Simulation summary

## Co3Ir (space group Pm-3m)
r2SCAN results
largest atomic moment: 2.14 μB
magnetisation: 1.69 T
size of the spin polarisation at Fermi level: 55 %
lead of parallel spins over the best other order: 148 meV per magnetic atom

## AuBi3 (space group R-3m)
r2SCAN+rVV10 results
volume: 29.0 Å³ per atom

## SrCa2O3 (space group No. 164)
r2SCAN0 results
calculated band gap: 6.09 eV

## calcite-type ScBO3, temperature: 300, carriers: electrons, doping: 19
r2SCAN results
mobility of electrons at 300 K by AMSET along the second-best axis: 14 cm²/(V s)
share of polar phonons in the pure crystal's scattering of electrons at 300 K: 95 %
rate at which polar phonons scatter electrons in the pure crystal at 300 K: 74.8 per ps
mobility with 10¹⁹ electrons per cm³ at 300 K by AMSET: 14 cm²/(V s)
conductivity with 10¹⁹ electrons per cm³ at 300 K by AMSET: 23 S/cm
peak power factor with electrons at 300 K by AMSET along the best axis: 17.8 μW/(cm K²)

## Gd2Mo3O12 (space group No. 113)
r2SCAN results
shear modulus: 31 GPa
Young's modulus: 79 GPa

## Cu2TcBr6 (space group R-3)
r2SCAN results
density: 4.87 g/cm³
energy above competing phases: 2 meV/atom
cohesive energy: 2.95 eV/atom

## Ca3SbN (space group No. 221)
AMSET without the carriers' screening of phonons (r2SCAN's bands fitted to HSE06's, with spin-orbit coupling) results
share of polar phonons in the pure crystal's scattering of holes at 600 K: 99 %
ratio of the best axis's peak power factor with holes at 600 K by AMSET to the worst axis's at that doping: 1.0
peak power factor with holes at 600 K by AMSET along the best axis: 5.7 μW/(cm K²)
conductivity with 10¹⁹ holes per cm³ at 600 K by AMSET: 70 S/cm
mobility with 10¹⁹ holes per cm³ at 600 K by AMSET: 44 cm²/(V s)

## MgCrO4 (space group No. 63)
r2SCAN+U results
bulk modulus: 72 GPa

## Cs2NaVO4 (space group No. 11)
r2SCAN+rVV10, Reuss's bound at 300 K results
Reuss bulk modulus at 300 K by r2SCAN: 35.6 GPa

## Cu7Al (space group Fm-3m)
Meep, on r2SCAN results
wire-grid extinction ratio at 365 nm: 21.4 dB
wire-grid transmittance at 365 nm: 64 %

## NiSO4 (space group No. 63), temperature: 300
r2SCAN+U results
remark: without scattering by spins
lattice thermal conductivity in its best direction at 300 K by the Boltzmann equation in r2SCAN+U: 13.08 W/(m K)
mean lattice thermal conductivity with one isotope of each element at 300 K by the Boltzmann equation in r2SCAN+U: 10.88 W/(m K)
lattice thermal conductivity along a at 300 K by the Boltzmann equation in r2SCAN+U: 13.08 W/(m K)
lattice thermal conductivity along b at 300 K by the Boltzmann equation in r2SCAN+U: 9.56 W/(m K)
lattice thermal conductivity along c at 300 K by the Boltzmann equation in r2SCAN+U: 9.42 W/(m K)

## Ca3Mn2WO9 (space group No. 14)
r2SCAN+U results
density: 5.40 g/cm³
energy above competing phases: 21 meV/atom

## Ru3GaGe2 (space group P4/mmm)
r2SCAN results
volume: 13.5 Å³ per atom

## (201) As4S4 surface (space group No. 15)
r2SCAN+rVV10 results
surface energy: 0.19 J/m²

## SrSiF6 (space group No. 166)
r2SCAN+rVV10 results
shear modulus: 37 GPa
Young's modulus: 95 GPa

## Pd2ZrIn (space group Fm-3m), (331) surface
r2SCAN results
surface energy: 1.54 J/m²

## Ca4TiSn3Si4O20 (space group No. 2)
PBE0 results
electronic permittivity: 3.22
lowest optical vibration at Γ: 54 cm⁻¹
highest vibration at Γ, with the longitudinal shift: 1022 cm⁻¹

## Zr4AsTe5 (space group No. 12)
r2SCAN+rVV10 results
density: 6.57 g/cm³
energy above competing phases: 23 meV/atom
cohesive energy: 5.06 eV/atom
states at Fermi level: 0.37 per eV per atom

## Mn2VO5 (space group Pnma)
r2SCAN+U results
formation energy: -2.20 eV per atom

## Mg2VN3 (space group No. 36)
r2SCAN results
shear modulus: 58 GPa
Young's modulus: 153 GPa

## cubic SrMoO3
r2SCAN results
density: 6.07 g/cm³
energy above competing phases: -7 meV/atom
cohesive energy: 5.83 eV/atom
states at Fermi level: 0.28 per eV per atom
experimental value: density = 6.127 g/cm³ (cubic perovskite, theoretical density)

## BaScPd2 (space group No. 59)
r2SCAN+rVV10 results
bulk modulus: 46 GPa

## ordered Mg0.75Zn0.25Te (space group No. 121)
HSEsol results
electronic permittivity: 5.55
lowest optical vibration at Γ: 56 cm⁻¹
highest vibration at Γ, with the longitudinal shift: 295 cm⁻¹

## InSbTe2 (space group No. 160)
r2SCAN+rVV10 results
magnetic moment: 0.00 μB per atom